DFT results

[BEEF-vdW] FePd6Zn5 (C2/m, no. 12), (100) surface, 6.5 Å slab: electron work function = 4.8 eV
[DFT (LDA)] YSc2In3N6 (Pmm2, no. 25), carbon incorporated on the nitrogen sublattice (C_N) (site 3 of 6), 1 of 12 replaced (remark: doubtful: the moment doesn't fit the electron count, so bands are partly filled on this k-mesh): net magnetic moment of the simulation cell (spin only) = 0.501 μ_B, largest atomic spin magnetic moment = 0.173 μ_B
[DFT-PBEsol] Pt6Ni5P (Immm, no. 71), (001) surface, 17.2 Å slab: calculated energy gap = 0.0 eV
[DFT-r2SCAN] Ti4AlSiN2 (P-6m2, no. 187), neutral missing aluminum atom (v_Al), 32 atoms per supercell, pure elements as reference: E_form = 3.4 eV